First-principles data

Compound; System; Theory; Remark; ¹⁷O quadrupolar coupling constant C_Q [MHz]
non-crystalline InGaZnO4; "O atom (bonded to 4 Zn; 2.90 Å from the defect) at interstitial H (charge -1; as H on metal; nearest metals Zn at 1.7 Å, In at 1.9 Å, Zn at 2.4 Å, In at 3.1 Å and Ga at 3.5 Å)"; LAK on r²SCAN geometries; "such values missed their lab check; a learned potential made the glass; usually not the lowest form at this charge"; 2.65